Within LAK on r2SCAN geometries, a Ga atom (bonded to 4 O at 1.85 to 1.89 Å) in amorphous In-Ga oxide (In:Ga = 1:5) (defect-free, quenched sample 6) (remark: such values missed their lab check; a learned potential made the glass) is found to have a quadrupole coupling C_Q of ⁷¹Ga of 24.1 MHz. An F atom (bonded to Mo, and to Zn of the surface) of intact adsorbed MoF6 on hydroxylated (0001) surface of wurtzite ZnO with 5.6 bridging OH groups per nm² (θ = 0.92 nm⁻²) was studied in PBEsol ΔSCF on r2SCAN+rVV10 geometries (remark: not checked against measurements; the slab has an unscreened polarization field; partly dissociated, with a bond stretched by over 18%; a bond of the surface opens), where its core-level F 1s binding-energy shift (relative to F bonded to Mo in gaseous MoF6) equals -5.89 eV. O migration by the interstitial mechanism in MoN (Pnma) (at rest O takes a site of N and pushes that atom out, in the slowest direction, along [100]) was studied in RPBE + harmonic transition-state theory on rescaled r2SCAN geometries and vibrations (remark: not checked against measurements; the lowest interstitial has a host atom off its site, which may take a high barrier to reach; in the undisturbed crystal it would dissolve less, bind to vacancies much more strongly and perhaps move faster; the small cell strains the saddle, raising its energy; one saddle of the network is mostly a move of host atoms, with an assumed prefactor; one hop wasn't confirmed by a DFT saddle, so a barrier may be higher; a lower path may have been missed; most of the impurity would be trapped at vacancies, so a measured diffusivity would be lower; reaching this path from the most stable site may cost more), where its log10 of the diffusivity in m²/s (100 °C) equals -49.9, its log10 of the diffusivity in m²/s (400 °C) equals -30.8, its log10 of the diffusivity in m²/s (800 °C) equals -21.9, its activation energy of diffusion (Arrhenius slope at 400 °C) equals 3.18 eV and its log10 of the diffusion prefactor D0 in m²/s (400 °C) equals -7.0. The reaction O-VCl3* + H2O + H2O → O-VCl2(OH)* + HCl + H2O (co-reactant's ligand exchange; following O-H* + VCl4 → O-VCl3* + HCl; the grafted V is bonded to one O and one OH of the surface) on hydroxylated α-cristobalite SiO2(101) with 4.9 single silanols per nm² (1.63 nm² simulation cell) was studied in HSE06-D3(BJ)//r2SCAN+rVV10 with a CCSD(T) cluster correction (remark: not checked against measurements), where its co-adsorption energy of both molecules before reaction (negative if bound) equals -1.52 eV, its reaction energy (from the separated reactants to the separated products) equals -0.01 eV, its reaction energy (from the separated reactants to the adsorbed products, before desorption) equals -0.58 eV and its desorption energy of both gaseous products equals 0.56 eV. SiF4 on bare C-type (bixbyite) Y2O3(111) (molecular adsorbate, areal density 0.52 nm⁻²) was studied in ωB97M-V//r2SCAN+rVV10 (remark: not checked against measurements; at best metastable, as a reacted form is lower in r2SCAN+rVV10), where its adsorption energy (negative if bound) equals -2.52 eV. Within r2SCAN + T-matrix and Boltzmann transport, Nb replacing Si (NbSi) in 4H-carborundum (1×10²⁰ defects per cm³ on Si k sites of the 4H polytype, -1 charge state, 2 unpaired electrons each, excluding scattering by free carriers) (remark: this method missed its lab check on dopants that give free carriers; the defect's scattering is probably a little low; leaves out scattering by the defect's spin or reorientation; rough, as its electronic state depends on the k-points) is found to have a lattice thermal conductivity at 300 K (perpendicular to c) of 170 W/(m K) and a lattice thermal conductivity at 300 K (along c) of 147 W/(m K). Within rev-vdW-DF2, the band of the Ge-H stretch of GeH bonded to Ge and two Si (one mode per cell) at the reacting site after the step AsH3(g) → AsH2* + H* (at two bonded surface atoms (bare Ge and bare Ge)) on Si(110) covered with hydrogen except at the reacting site (slab model with a cell area of 1.3 nm²) (remark: the product may have lower forms) is found to have a mean length of the stretching bonds of 1.557 Å. Within rev-vdW-DF2, the reaction cyclo[C(CH3)CH2CH2CH2CH2]* → cyclo[C(CH3)CH2CH2CH2CH]* + H* on Rh(100) is found to have a C-H distance in the transition state (breaking bond) of 1.44 Å, a magnitude of the transition state's imaginary frequency (rigid slab) of 340 cm-1, a net Bader charge on the adsorbate in the transition state of 0.02 e and a zero-point correction to the forward barrier of -0.09 eV. Within HSE06 on r2SCAN geometries, an O atom (bonded to 1 In and 3 Ga; 2.48 Å from the defect) at an O vacancy holding one H (charge -1; as H on metal; the missing O was bonded to 1 In, 1 Ga and 2 Zn; nearest metals Zn at 1.9 Å, Zn at 2.0 Å, Ga at 2.2 Å, In at 2.2 Å and Ga at 3.4 Å) in amorphous phase of In-Ga-Zn-O with 1:4:1 cation stoichiometry (remark: such values missed their lab check; a learned potential made the glass; metals trap two of the electrons, and in HSE06 such forms are almost never as stable as charge +1; includes a lasting rearrangement of the glass) is found to have a quadrupole coupling C_Q of ¹⁷O of 4.35 MHz. Co replacing Al (CoAl) in α-aluminum(III) oxide (charge -2, spin 1, about C3 symmetry, nucleus: O with 4 Al at 1.81 to 2.08 Å, 4.23 Å from the atom with the most spin, mean of 3 alike) was studied in DD-PBE0 on HSE06 geometries, where its isotropic ¹⁷O hyperfine coupling a equals -0.81 MHz, its axial ¹⁷O hyperfine coupling b (A∥ = a + 2b) equals -0.17 MHz and its net spin on the atom (in its Voronoi cell) equals 0.001 electrons. Cl replacing O paired with Ga replacing Zr (ClO–GaZr) in baddeleyite (zirconium(IV) oxide) (charge +1, spin 1/2, on the O site with 3 Zr at a mean 2.09 Å, about C1 symmetry, nucleus: Cl with 1 Ga at 2.34 Å and 2 Zr at 2.50 to 2.62 Å, part of the defect, 2.87 Å from the atom with the most spin) was studied in DD-PBE0 on HSE06 geometries (remark: this charge is never the stable one; the isotropic part lacks core polarization), where its isotropic ³⁵Cl hyperfine coupling a equals 2.91 MHz and its axial ³⁵Cl hyperfine coupling b (A∥ = a + 2b) equals 3.66 MHz. Within G0W0@ωB97X-D3(BJ)//ωB97X-D3(BJ), gaseous Fe(C4H6)(CO) (name: (butadiene)(carbonyl)iron) (remark: not checked against measurements; spin-contaminated) is found to have a binding energy of occupied level 13 (counted from the highest, with levels of like energy grouped) of 13.0 eV, a binding energy of occupied level 14 (counted from the highest, with levels of like energy grouped) of 14.3 eV, a binding energy of occupied level 15 (counted from the highest, with levels of like energy grouped) of 14.3 eV, a binding energy of occupied level 16 (counted from the highest, with levels of like energy grouped) of 14.9 eV, a binding energy of occupied level 17 (counted from the highest, with levels of like energy grouped) of 15.0 eV and a binding energy of occupied level 18 (counted from the highest, with levels of like energy grouped) of 15.1 eV. Mg replacing Hf paired with Ta replacing Hf (MgHf–TaHf) in hafnium(IV) oxide (Pca21, orthorhombic) (charge 0, spin 1/2, about C1 symmetry, nucleus: Mg with 7 O at 2.10 to 2.44 Å, part of the defect, 2.1 Å from the atom with the most spin) was studied in DFT-HSE06 (remark: this charge is never the stable one; the electron may be partly the host's own; the isotropic part lacks core polarization), where its isotropic ²⁵Mg hyperfine coupling a equals 2.75 MHz and its axial ²⁵Mg hyperfine coupling b (A∥ = a + 2b) equals -0.25 MHz. Al replacing Ga paired with Ti replacing Ga (AlGa–TiGa) in monoclinic gallium sesquioxide (charge +1, on the Ga site with 6 O at 1.94 to 2.07 Å, atom: O with 1 Ga at 1.88 Å, 1 Ti at 1.89 Å and 1 Al at 1.96 Å, 1.9 Å from the defect) was studied in r2SCAN ΔSCF (remark: such values missed their lab check), where its core-level O 1s binding-energy shift (relative to the same site in the perfect crystal) equals 0.74 eV, its core-level O 1s binding-energy shift (relative to the mean over O's sites in the perfect crystal) equals 0.52 eV, its initial-state part of the O 1s shift (relative to the same site in the perfect crystal) equals 0.90 eV and its final-state (screening) part of the O 1s shift (relative to the same site in the perfect crystal) equals -0.16 eV. A Zn atom (bonded to 4 O at 1.92 to 2.01 Å) in a-In-Zn-O (cation ratio In:Zn = 1:1) (sample 6, generated by quenching, no defect introduced) was studied in LAK on r2SCAN geometries (remark: such values missed their lab check; a learned potential made the glass), where its quadrupole coupling C_Q of ⁶⁷Zn equals 20.6 MHz. Within DFT (LDA), wurtzite GaN alloyed with Zn and Sn at 16.7% and 16.7% of the cation sites, respectively (zero stress, single Ga32Zn8Sn8N48 SQS, homogeneous polarization switching via the nonpolar h-BN-like phase) (remark: not checked against measurements) is found to have a switching barrier of 387.3 meV per formula unit, an energy of the reversed state relative to the start, with the dopants left in place of -2.9 meV per formula unit and a spontaneous polarization (half the charge switched along c) of 131.0 μC/cm². An In atom (neighbours O at 2.04, 2.04, 2.07, 2.33 and 2.48 Å; nearest metal In at 3.25 Å; 2.59 Å from the defect) at an O vacancy (charge +2; the missing O was bonded to 4 In; nearest metals In at 2.0 Å, In at 2.6 Å, In at 2.6 Å, In at 2.7 Å and In at 3.6 Å) in amorphous phase of In-Ga-Zn-O with 4:1:1 cation stoichiometry was studied in HSE06 on r2SCAN geometries (remark: such values missed their lab check, which had only other elements; a learned potential made the glass; includes a lasting rearrangement of the glass), where its quadrupole coupling C_Q of ¹¹⁵In equals 336 MHz and its field-gradient asymmetry η equals 0.61. Within r2SCAN+rVV10 with PBEsol's Born charges and ε∞, a superlattice of alternating (110) layers of perovskite BaTiO3 and BaZrO3 (2 and 2 cation planes in turn, stress-free, space group Pma2, pseudocubic axes a ≤ b, single domain at 0 K and fixed strain) (remark: this method missed its lab check; the cell is polar, so this may be a frozen ferroelectric's response) is found to have a permittivity between fields of ±1 MV/cm (normal to the layers) of 73.1, a polarization induced by 1 MV/cm (normal to the layers) of 6.38 μC/cm² and an energy density stored at 1 MV/cm (normal to the layers) of 3.13 J/cm³. Within LAK on r2SCAN geometries, an H atom (of a hydroxyl; nearest O at 1.034 and 1.45 Å; its O has Ga at 2.06 Å (which has 6 O), Ga at 2.08 Å (4 O), In at 2.23 Å (6 O)) at interstitial H (charge -1; as a hydroxyl; nearest metals In at 2.5 Å, In at 2.5 Å, Ga at 2.5 Å, Ga at 2.6 Å and In at 2.6 Å) in a-In-Ga-O (cation ratio In:Ga = 1:2) (remark: such values missed their lab check, which had only other elements; a learned potential made the glass; metals trap two of the electrons, and in HSE06 such forms are almost never as stable as charge +1) is found to have a quadrupole coupling C_Q of ²H of 0.115 MHz and a field-gradient asymmetry η of 0.08. Within r2SCAN-D4//ωB97X-D3(BJ), the gas-phase ion-pair formation e⁻ + PH2(SMe) → PH2⁻ + SMe⁺ (rearranged) + e⁻ (remark: not checked against measurements) is found to have a thermochemical threshold energy at 0 K of 9.45 eV. Within RPBE//rev-vdW-DF2, the formation of CH3CHCH* and H* from adsorbed CH3CHCH2 on (010)-oriented ScSi with Sc/Si surface termination (Miller indices for c < a < b) (remark: not checked against measurements) is found to have a reaction energy (each species adsorbed separately) of -0.17 eV. An O atom (bonded to 1 Al at 1.84 Å and 2 Hf at 2.07 to 2.19 Å; bonded to the added Al; 2.2 Å into the monoclinic HfO2(010) from the electrode's outer plane) at Al on Ti's site (0.4 Å outside the electrode's outer plane) in a stack of monoclinic HfO2(010) slab contacted on both sides by TiN(001) was studied in LAK ΔSCF on r2SCAN geometries (remark: atoms' shifts narrowly missed their lab check; one small model of the interface; the stack has a lower, rebuilt form; the oxide's binding energies are probably too high), where its core-level O 1s binding energy (from the Fermi level, calibrated to one measured line) equals 530.75 eV. the reaction SiCl2N(CH3)2* → N(CH3)2* + SiCl2* on Si-terminated Mo5Si3(110) was studied in RPBE//rev-vdW-DF2 (remark: not checked against measurements), where its reaction energy (each species adsorbed separately) equals -0.60 eV. An O atom (bonded to 1 In, 1 Ga and 1 Zn; 2.88 Å from the defect) at two interstitial H from a split H2 (charge 0; as one H on metal and a hydroxyl; the metals nearest to either H are Zn at 1.6 Å, Zn at 2.5 Å, In at 2.6 Å, In at 2.6 Å and In at 2.8 Å) in amorphous phase of In-Ga-Zn-O with 1:1:2 cation stoichiometry was studied in LAK on r2SCAN geometries (remark: such values missed their lab check; a learned potential made the glass), where its quadrupole coupling C_Q of ¹⁷O equals 5.41 MHz.